Simulation summary

harmonic transition-state theory on RPBE//rev-vdW-DF2 gives chlorine transfer from adsorbed SiCl3N(CH3)2 to the Si-terminated (10-11) surface of hexagonal MoSi2 to form adsorbed SiCl2N(CH3)2 (remark: the saddle is mainly another motion than the bond's breaking) a base-10 logarithm of the per-site reverse rate constant in s⁻¹ at 300 °C and unit coverages of -1.3 and a log10 of the fraction of gas-phase collisions with the surface that lead to reaction at 300 °C of -20.5. transition-state theory on r²SCAN+rVV10 gives one NH3 molecule in amorphous SiO2 (at one cell's bottleneck, in a ring of 10 Si and 10 O atoms, centred 2.48 Å from the nearest atom of the undisturbed glass, closest contact H to O 2.11 Å) (remark: not checked against measurements; a learned potential made the glass; may hold only below about 10^3 Pa; a lower path may be missing; uncertain by an order of magnitude or more; a real film may be far more permeable) a common logarithm of that cell's permeation coefficient in mol/(m s Pa) for a dilute gas at 25 °C of -17.7.